Calculated properties

When an intermediate species in the vapor-phase ligand exchange of NbF5 with BH3 producing NbHF4 and BH2F (on the singlet surface, new bonds made with the old ones still present) is calculated with ωB97X-D3(BJ), the distance between the B and F atoms that become bonded in the reaction is 1.52 Å and the B–F Mayer BO (bond made in the reaction) is 0.64.